{"formula": "interstitial C at the coincidence interface of C54 TiSi2(001) with Ta-terminated WC-type TaN(0001)", "case": "one solute atom per 1.38 nm², matched at 7:19 surface cells, rotated by 4.2°, TaN strained by -1.2% and -1.8%, with a the shortest axis and c the longest", "xc": "DFT-PBEsol", "remark": "not checked against measurements; an idealized interface, with no sites tried inside the TaN", "segregation energy from an interstitial site in bulk TiSi2 (negative if bound) (most stable site) [eV]": -2.15}
{"formula": "interstitial fluorine at the (131) twin boundary in C54 TiSi₂", "case": "one solute atom per 0.73 nm², with a the shortest axis and c the longest", "xc": "RPBE", "remark": "not checked against measurements", "segregation energy from an interstitial site in bulk TiSi2 (negative if bound) (most stable site) [eV]": -0.98}
{"formula": "interstitial F at the coincidence interface of C54 TiSi2(001) with two sheets of graphene", "case": "one solute atom per 0.59 nm², matched at 1:4 surface cells, rotated by 0.1°, graphene strained by -2.8% and -3.4%, with a the shortest axis and c the longest", "xc": "RPBE+D4", "remark": "not checked against measurements; an idealized interface, with no sites tried inside the graphene", "segregation energy from an interstitial site in bulk TiSi2 (negative if bound) (most stable site) [eV]": -4.02}
{"formula": "interstitial C atom at the TiN(111)/C54-TiSi₂(001) coincidence interface with Ti termination on the TiN side", "case": "one solute atom per 1.38 nm², matched at 7:19 surface cells, rotated by 4.2°, TiN strained by -3.1% and -3.6%, with a the shortest axis and c the longest", "xc": "RPBE", "remark": "not checked against measurements; an idealized interface, with no sites tried inside the TiN; the host has moments that may be an artifact; the interface was relaxed in a higher electronic state", "segregation energy from an interstitial site in bulk TiSi2 (negative if bound) (most stable site) [eV]": -2.32}